Computed values

Lu2PSe in R-3m / r2SCAN+rVV10 / net magnetic moment 0.00 μB per atom
In2GeS in I-42d, (211) slab / DFT-r2SCAN / surface energy 0.56 J/m²
Ra2Sr2HgSi in P21/m / DFT-r2SCAN / volume 40.5 Å³ per atom
Mg2ZnV2O8 in Cmce / DFT-HSE06 / volume 11.1 Å³ per atom
Ba4SrFeSb2O12 in I4/mmm / r2SCAN+U / volume 15.0 Å³ per atom
Mo3Al2Ge4 in C2 / DFT-r2SCAN / volume 15.0 Å³ per atom
LaFeC in P42/mmc / DFT-r2SCAN / volume 18.5 Å³ per atom
vanadium monoxide in R-3, j: 0.9, double counting: following, bands: r2scan, kelvin: 600 / r2SCAN+DMFT at 600 K with J = 0.9 eV / resistivity's change with a tenth of the assumed scattering rate 0.00 % / paramagnet's power factor at 600 K by DMFT 1.8 μW/(cm K²) / paramagnet's electronic thermal conductivity at 600 K by DMFT 1.9 W/(m K)